DFT results

According to transition-state theory on HSE06-D3(BJ)//r²SCAN+rVV10, bis(ethylbenzene)molybdenum adsorbed on a full inhibitor layer of butylphosphonic acid (bound by BuPO3H2 + OH* → PC4H10O3* + H2O; 3.4 per nm²), less one molecule per cell, on a-SiO₂ (4.1 OH/nm²) (1.45 nm² cell) (remark: not checked against measurements; a better pose may have been missed; one patch of a glass that a learned potential made; the slab has a lower form; with estimated vibrations) has a molecular desorption activation energy from the local Arrhenius slope at 250 °C of 0.83 eV, a base-10 logarithm of the rate constant for desorption of the intact molecule in s⁻¹ at 150 °C of 8.6, a base-10 logarithm of the rate constant for desorption of the intact molecule in s⁻¹ at 250 °C of 10.5 and a base-10 logarithm of the rate constant for desorption of the intact molecule in s⁻¹ at 350 °C of 11.7. According to transition-state theory on r²SCAN+rVV10, bis(ethylcyclopentadienyl)ruthenium adsorbed on a full inhibitor layer of butylphosphonic acid (bound by BuPO3H2 + OH* → PC4H10O3* + H2O; 5.4 per nm²) on a-Al₂O₃ (7.2 OH/nm²) (1.11 nm² cell) (remark: not checked against measurements; one patch of a glass that a learned potential made; the reference layer relaxed to a lower form; the slab has a lower form; with estimated vibrations) has a molecular desorption activation energy from the local Arrhenius slope at 250 °C of 0.62 eV, a log10 A (s⁻¹), molecular desorption, 250 °C of 18.2, a base-10 logarithm of the rate constant for desorption of the intact molecule in s⁻¹ at 150 °C of 10.8 and a base-10 logarithm of the rate constant for desorption of the intact molecule in s⁻¹ at 250 °C of 12.3. At the transition-state theory on optB88-vdW//r²SCAN+rVV10 level, acetic acid adsorbed on TiN(111) covered by a complete O layer continuing the N sublattice, with H on one third of the O atoms (0.93 nm² cell) (remark: not checked against measurements) shows a molecular desorption activation energy from the local Arrhenius slope at 250 °C of 0.90 eV, a base-10 logarithm of the rate constant for desorption of the intact molecule in s⁻¹ at 150 °C of 6.4, a base-10 logarithm of the rate constant for desorption of the intact molecule in s⁻¹ at 250 °C of 8.5, a base-10 logarithm of the rate constant for desorption of the intact molecule in s⁻¹ at 350 °C of 9.9 and a base-10 logarithm of the rate constant for desorption of the intact molecule in s⁻¹ at 450 °C of 10.9. According to transition-state theory on rev-vdW-DF2//r²SCAN+rVV10, benzotriazole adsorbed on a-Si₃N₄ slab terminated by NH₂ (4.3 nm⁻²) and NH (4.3 nm⁻²) (1.16 nm² cell) (remark: not checked against measurements; one patch of a glass that a learned potential made; the slab has a lower form) has a molecular desorption activation energy from the local Arrhenius slope at 250 °C of 0.92 eV, a base-10 logarithm of the rate constant for desorption of the intact molecule in s⁻¹ at 150 °C of 6.1, a base-10 logarithm of the rate constant for desorption of the intact molecule in s⁻¹ at 250 °C of 8.2, a base-10 logarithm of the rate constant for desorption of the intact molecule in s⁻¹ at 350 °C of 9.7 and a base-10 logarithm of the rate constant for desorption of the intact molecule in s⁻¹ at 450 °C of 10.7.